Crystal & Space group & Case & Method & Remark & Result & measured \\
\hline
ordered Cd$_{0.5}$Zn$_{0.5}$Se & P6$_{3}$mc & +1.5% biaxial strain in the (0001) plane & Stillinger-Weber (force field) & - & volume 26 Å³/atom & - \\
CoFe & Cmmm & -0.5% uniaxial strain along [001] & vdW-DF & - & density of states within about 0.2 eV of the Fermi level 0.855 states/eV per atom; mean Fermi velocity 3.581 10⁵ m/s; spin polarisation near the Fermi level -66.89 %; largest spin moment on one atom 2.567 μB & unstrained Fe0.5Co0.5 (alloy): ordered moment 2.9 μB (for Fe, neutron diffraction) \\
IrPdGe$_{2}$ & Pmc2$_{1}$ & - & DFT (LDA) & - & theoretical band gap 0.0 eV & - \\
TiAsCl & P3m1 & - & PBE+D3(BJ) & doubtful & static dielectric constant 45 & - \\